Computed values

| compound | system | method | remark | lower limit of log10 of the uptake rate on TiN(100) over that on Si3N4 (350 °C) | upper limit of log10 of the uptake rate on TiN(100) over that on Si3N4 (350 °C) |
|---|---|---|---|---|---|
| clean (100) face of TiN versus amorphous Si3N4 carrying 4.3 NH2 and 4.3 NH groups per square nanometer | initial uptake of bis(cyclopentadienyl)ruthenium after the inhibitor bis(dimethylamino)dimethylsilane (100 Pa; a layer with a one-molecule gap in each cell wherever it stays), precursor pressure at the surface 10 Pa | transition-state theory on r2SCAN+rVV10 (no better than guessing on published processes) | this method missed its lab check on sticking probabilities; first steps on ideal surfaces, not a film's selectivity; one patch of a glass that a learned potential made; the limits are for a further step that takes 1 s or no time; the slab has a lower form; this approach missed its lab check on selectivity; uptake on TiN(100) is rough | 9.5 | 13.6 |